Calculated properties

Within HSE06 on r2SCAN geometries, a Zn atom (bonded to 4 O at 1.91 to 2.07 Å) in amorphous ternary oxide containing indium and zinc in a mole ratio of 2 to 1 (quenched, defect-free, sample ID 4) (remark: such values missed their lab check; a learned potential made the glass) is found to have a quadrupole coupling C_Q of ⁶⁷Zn of -24.6 MHz. Within LAK on r2SCAN geometries, a Zn atom (bonded to 4 O; 3.77 Å from the defect) at an O vacancy holding two H (charge +2; as one H on metal and a hydroxyl; the missing O was bonded to 4 Zn; nearest metals Zn at 1.9 Å, Zn at 1.9 Å, Zn at 2.1 Å, Zn at 3.2 Å and Zn at 3.4 Å) in amorphous In-Zn oxide (In:Zn = 1:3) (remark: such values missed their lab check; a learned potential made the glass; the sign means little, as η is near 1) is found to have a quadrupole coupling C_Q of ⁶⁷Zn of -10.3 MHz. Within LAK on r2SCAN geometries, a Zn atom (bonded to 5 O; 3.96 Å from the defect) at an O vacancy (charge 0; the missing O was bonded to 1 Ga and 3 Zn; nearest metals Zn at 1.5 Å, Zn at 1.6 Å, Zn at 1.9 Å, Ga at 1.9 Å and Zn at 3.7 Å) in amorphous ternary oxide containing gallium and zinc in a mole ratio of 1 to 1 (remark: such values missed their lab check; a learned potential made the glass) is found to have a quadrupole coupling C_Q of ⁶⁷Zn of -23.1 MHz. Within r2SCAN, a Zn atom (bonded to 3 O; to 4 O without the defect; 2.53 Å from the defect) at an O vacancy (charge +2; the missing O was bonded to 1 Ga and 3 Zn; nearest metals Zn at 2.3 Å, Zn at 2.4 Å, Zn at 2.5 Å, Ga at 3.1 Å and Zn at 3.4 Å) in amorphous Ga-Zn oxide (Ga:Zn = 1:5) (remark: such values missed their lab check; a learned potential made the glass; includes a lasting rearrangement of the glass) is found to have a quadrupole coupling C_Q of ⁶⁷Zn of 59.3 MHz and a field-gradient asymmetry η of 0.28. A Zn atom (bonded to 3 O; to 4 O without the defect; 1.57 Å from the defect) at an O vacancy with one H 3.1 Å away (charge -1; as H on metal; the missing O was bonded to 1 Ga and 2 Zn; the metals nearest to the vacant site are Zn at 1.6 Å, Ga at 1.6 Å, Zn at 2.2 Å, Zn at 2.6 Å and In at 3.3 Å) in a-InGaZnO (In:Ga:Zn = 2:1:1) was studied in LAK on r2SCAN geometries (remark: such values missed their lab check; a learned potential made the glass; the structure isn't a minimum in HSE06; it may ionize in a larger cell; metals trap two of the electrons, and in HSE06 such forms are almost never as stable as charge +1), where its quadrupole coupling C_Q of ⁶⁷Zn equals 30.3 MHz. A Zn atom (bonded to 4 O; to 5 O without the defect; 3.85 Å from the defect) at an O vacancy (charge +2; the missing O was bonded to 1 In and 2 Ga; nearest metals Ga at 2.2 Å, In at 2.2 Å, Ga at 2.8 Å, Zn at 3.0 Å and In at 3.1 Å) in a-InGaZnO (In:Ga:Zn = 2:3:1) was studied in HSE06 on r2SCAN geometries (remark: such values missed their lab check; a learned potential made the glass), where its quadrupole coupling C_Q of ⁶⁷Zn equals 27.2 MHz. A Zn atom (bonded to 4 O; 2.43 Å from the defect) at an O vacancy (charge +2; the missing O was bonded to 2 In and 2 Zn; nearest metals In at 2.1 Å, Zn at 2.4 Å, In at 2.6 Å, Zn at 2.8 Å and Zn at 2.8 Å) in a-InGaZnO (In:Ga:Zn = 5:1:3) was studied in HSE06 on r2SCAN geometries (remark: such values missed their lab check; a learned potential made the glass; includes a lasting rearrangement of the glass), where its quadrupole coupling C_Q of ⁶⁷Zn equals 30.1 MHz. Within LAK on r2SCAN geometries, a Zn atom (bonded to 4 O; 3.23 Å from the defect) at an O vacancy with one H 2.9 Å away (charge -1; as H on metal; the missing O was bonded to 4 Zn; the metals nearest to the vacant site are Zn at 1.5 Å, Zn at 1.6 Å, Zn at 1.8 Å, Zn at 2.3 Å and Zn at 3.2 Å) in amorphous ternary oxide containing indium and zinc in a mole ratio of 1 to 2 (remark: such values missed their lab check; a learned potential made the glass; it may ionize in a larger cell; metals trap two of the electrons, and in HSE06 such forms are almost never as stable as charge +1) is found to have a quadrupole coupling C_Q of ⁶⁷Zn of 36.0 MHz. A Zn atom (bonded to 3 O; to 4 O without the defect; 1.84 Å from the defect) at an O vacancy (charge 0; the missing O was bonded to 1 In and 2 Zn; nearest metals Zn at 1.8 Å, In at 1.8 Å, Zn at 1.8 Å, In at 3.4 Å and In at 3.4 Å) in amorphous In-Ga-Zn oxide (In:Ga:Zn = 1:3:2) was studied in LAK on r2SCAN geometries (remark: such values missed their lab check; a learned potential made the glass), where its quadrupole coupling C_Q of ⁶⁷Zn equals 14.4 MHz. A Zn atom (bonded to 4 O; 3.76 Å from the defect) at interstitial H (charge -1; as H on metal; nearest metals Zn at 1.7 Å, In at 1.9 Å, Zn at 2.2 Å, Zn at 3.3 Å and Zn at 3.3 Å) in a-InGaZnO (In:Ga:Zn = 5:1:6) was studied in HSE06 on r2SCAN geometries (remark: such values missed their lab check; a learned potential made the glass; usually not the lowest form at this charge), where its quadrupole coupling C_Q of ⁶⁷Zn equals 14.8 MHz. A Zn atom (bonded to 4 O; to 5 O without the defect; 3.81 Å from the defect) at an O vacancy with one H 2.1 Å away (charge -1; as H on metal; the missing O was bonded to 2 In, 1 Ga and 1 Zn; the metals nearest to the vacant site are In at 1.3 Å, In at 2.1 Å, Ga at 2.3 Å, Zn at 2.7 Å and Ga at 3.4 Å) in a-InGaZnO₄ model prepared by cooling at 3 K/ps was studied in HSE06 on r2SCAN geometries (remark: such values missed their lab check; a learned potential made the glass; metals trap two of the electrons, and in HSE06 such forms are almost never as stable as charge +1), where its quadrupole coupling C_Q of ⁶⁷Zn equals -24.4 MHz. Within LAK on r2SCAN geometries, a Zn atom (bonded to 5 O; 3.14 Å from the defect) at interstitial H (charge -1; as H on metal; nearest metals In at 1.8 Å, Zn at 2.7 Å, In at 2.8 Å, Zn at 2.9 Å and Zn at 2.9 Å) in amorphous ternary oxide containing indium and zinc in a mole ratio of 1 to 5 (remark: such values missed their lab check; a learned potential made the glass; usually not the lowest form at this charge; includes a lasting rearrangement of the glass) is found to have a quadrupole coupling C_Q of ⁶⁷Zn of 15.2 MHz.